When the (100) surface plane of monoclinic Ba24KSb6I29 (space group C2/m) is calculated with r2SCAN meta-GGA, the specific surface energy is 0.04 J/m^2.